freestanding (210)-oriented brookite (Pbca) TiO2 film 5 cation layers thick, hkl relative to a 9.2 Å × 5.4 Å × 5.1 Å cell, unpassivated / LDA on r2SCAN+rVV10 geometries (remark: not checked against measurements) / surface energy σ (mean of both faces): 0.98 J m⁻² / abs(E_vac(top face) − E_vac(bottom face)): 0.00 eV
free-standing (010) slab of polar orthorhombic (Pca21) Hf0.5Zr0.5O2 with 8 cation layers, polar axis c, Hf and Zr in alternate planes, in-plane lattice relaxed, with areas as cut, bare / HSE06 on r2SCAN+rVV10 geometries (remark: not checked against measurements) / surface energy σ (mean of both faces): 1.81 J m⁻² / energy above the bulk monoclinic (P21/c) polymorph: 442.3 meV per cation / parent-crystal ΔE vs. bulk monoclinic (P21/c): 66.5 meV per cation / abs(E_vac(top face) − E_vac(bottom face)): 0.00 eV
substrate-free film of 6 cation layers cut parallel to (10-10) from a wurtzite-type ZnO crystal (P63mc), 2×1 surface unit cell, area 34 Å², HF adsorbed on both sides, 2 on each / PBEsol on r2SCAN+rVV10 geometries (remark: not checked against measurements) / surface energy σ (mean of both faces, relative to the crystal and free HF at 0 K): -0.35 J m⁻² / excess energy over bulk wurtzite (space group P63mc) and isolated HF at 0 K: -60.5 meV per cation / binding energy per adsorbed HF relative to the pristine film (negative for favorable binding): -1.411 eV
free-standing (100) slab of antipolar orthorhombic (Pbca) HfO2 with 6 cation layers, hkl in the 10.0 × 5.2 × 5.0 Å cell setting, 1 H2O/26 Å² adsorbed on each face / LDA on r2SCAN+rVV10 geometries (remark: the same calculation in r2SCAN+rVV10 missed its lab check) / surface energy σ (mean of both faces, relative to the crystal and free H2O at 0 K): 0.76 J m⁻² / binding energy per adsorbed H2O relative to the pristine film (negative for favorable binding): -2.315 eV